Computed values

Q: What does r²SCAN+rVV10 give for TlBiO$_{2}$Br (No. 123)?
A: The density is 8.82 g cm⁻³ and the E$_{coh}$ is 3.57 eV per atom.

Q: What does DFT-r2SCAN give for YNi$_{2}$Al$_{5}$ (No. 71)?
A: The total magnetic moment per atom is 0.00 Bohr magnetons per atom.

Q: What does DFT-PBE give for CeEuAl$_{2}$O$_{6}$ (No. 225)?
A: The modulus of elasticity in shear is 125.2 GPa and the E-modulus is 308 GPa.

Q: What does r²SCAN+rVV10 give for CuMnSe$_{2}$ (No. 33)?
A: The total magnetic moment per atom is 1.00 Bohr magnetons per atom.

Task: estimate the DFT-HSE06 result for CsSrBi (No. 189).
Answer: theoretical band-gap energy 0.15 eV

Q: What does DFT-r2SCAN give for Y$_{2}$MgGeO$_{6}$ (No. 26)?
A: The total magnetic moment per atom is 0.00 Bohr magnetons per atom.

Q: What does DFT-r2SCAN give for ZrCuGe$_{2}$ (No. 129)?
A: The total magnetic moment per atom is 0.00 Bohr magnetons per atom.

Q: What does DFT-r2SCAN give for BaHfSiO5 (C2/c)?
A: The total magnetic moment per atom is 0.00 Bohr magnetons per atom.